monoclinic NaCrGe₂O₆ (C2/c), absolute temperature 300 K by r²SCAN+U → intragrain lattice thermal conductivity along a for a grain size of 100 nm 2.8 W/m·K, lattice thermal conductivity κ_L of an individual 100 nm crystallite along the b axis 3.0 W/m·K, phonon thermal conductivity in the c direction inside one 100 nm grain 4.7 W/m·K